DFT results

Crystal & Space group & Case & Functional & Bader charge of the Si atom in charge state +1 [e] \\
\hline
ordered AlSb0.75As0.25 & #215 & Si_Al defect, alloy with an ordered atomic arrangement & r²SCAN+rVV10 & 0.42 \\